Simulation summary

DFT (PBE) predicts that SnTaSe4 (C2/m) has an electronic density of states near the Fermi level (within about 0.4 eV) of 0.321 states/eV per atom.
DFT-LDA gives CoPd2Ni (P4/mmm) an electronic density of states near the Fermi level (within about 0.4 eV) of 1.510 states/eV per atom, a spin polarization near EF of -67.07 % and a max. atomic spin moment ms of 1.920 μ_B.
DFT (PBE) predicts that a neutral missing Si atom (next to 3 Co and 6 Ti) in CoTiSi (P31m) (27 atoms per supercell) has an electronic density of states near the Fermi level (within about 0.4 eV) of 0.722 states/eV per atom.
r2SCAN+rVV10 predicts that Bi substituting for Te in Sn2S2SeTe (P3m1) (under -0.75% of biaxial strain in the (0001) plane (on the ordered crystal's own axes), 1 in 4) has an electronic density of states near the Fermi level (within about 0.4 eV) of 0.241 states/eV per atom.